DFT results

* Mn3PtN antiperovskite(100) surface, Mn2N-terminated, with MnPt beneath: r2SCAN meta-GGA WF 3.75 eV
* Zr2Al3(100) surface (Fdd2), ZrAl-terminated, with Al beneath: r2SCAN meta-GGA WF 3.85 eV
* NiIr(111) surface (C2/m), NiIr-terminated, with NiIr beneath: r2SCAN meta-GGA WF 5.39 eV
* A-site-ordered perovskite YCu3Mn4O12(211) surface, O-terminated, with YMn (out of YCuMn2), O, O and O beneath: r2SCAN meta-GGA WF 5.30 eV
* MnNi4Ga3(10-11) surface (R-3m), terminated by half a layer of Ga, with Ni, Ga, Ni and Ga beneath: r2SCAN meta-GGA WF 4.56 eV
* CrB-type scandium monosilicide(010) surface (Cmcm), Sc-terminated, with Si beneath: r2SCAN meta-GGA WF 2.57 eV
* Y2Co2Cu(011) surface (Immm), Co-terminated, with Y beneath: r2SCAN meta-GGA WF 3.14 eV
* Pt3Ga(101) surface (I4/mcm), Pt-terminated, with PtGa beneath: r2SCAN meta-GGA WF 5.15 eV